Formula  Case  Theory  Remark  Result
antiferroelectric PbZrO3  As substitutional on O, on the 4e site with 2 Zr + 2 Pb neighbours at a mean 2.33 Å  G₀W₀@r2SCAN + r2SCAN relaxation energies  an unsure finite-size correction; the host's gap is unsure; not converged with the cell's size; not checked against measurements  transition level above valence band (+7/+5) 1.27 eV
In-Ga-Zn oxide (amorphous, 1:3:2 metal atomic ratio)  O atom (bonded to 1 In and 2 Zn at 1.82 to 2.12 Å), defect-free, quenched sample 8  DFT (r2SCAN)  such values missed their lab check; a learned potential made the glass  quadrupole coupling C_Q of ¹⁷O -2.57 MHz; field-gradient asymmetry η 0.75
fluorinated monoclinic HfO2(001), with 7.6 bridging F per nm²  B atom (in B2H6; bonded to 3 H, and to O of the surface) of reacted B2H6 (rearranged), coverage 0.95 per nm²  r2SCAN on r2SCAN+rVV10 geometries  one of several forms of this termination; the surface is metastable, as it has a lower form; other products may be lower  Bader charge of B (ground state) 1.94 e; Bader charge of B (with the core hole, counting its charge) 0.49 e; adsorbate's gain of Bader electrons with the core hole (which overstates the charge transfer) 0.41
the reactant complex of the gas-phase ligand exchange ReCl5 + SiH2I2 → ReCl4I + SiH2ClI  triplet  r2SCAN-D4//ωB97X-D3(BJ) (ωB97X-V for some structures)  not checked against measurements; strong spin-orbit coupling is left out  enthalpy at 298 K relative to the separated reactants -12.2 kJ/mol